Crystal & System & Method & Remark & Distance from the emptied site to the nearest Zr (after relaxation) [Å] & Distance from the emptied site to the nearest O (after relaxation) [Å] \\
\hline
a shorted capacitor of polar (Pca21) ZrO2 (111) between Ru(0001) electrodes & 6 cation planes thick, hcp Ru strained to fit the film, abrupt single-domain model, polarization counted from cubic fluorite, polarized from bottom to top, with one O vacancy just above cation plane 1 from the bottom (by its place in the cubic fluorite), on a site that is fourfold in the bulk, one per 46 Å², neutral cell & r²SCAN+rVV10 & not checked against measurements & 2.19 & 2.00 \\